Simulation summary

Formula & Case & Method & Remark & Free-surface segregation energy from a substitutional site in bulk Cu (negative if bound) (solute at its most stable site on either fracture surface) [eV] \\
\hline
Te segregated at the Σ3 (111)[1-10] symmetric tilt grain boundary in fcc Cu & solute coverage of one atom per 0.66 nm² & r²SCAN & not checked against measurements & -2.78 \\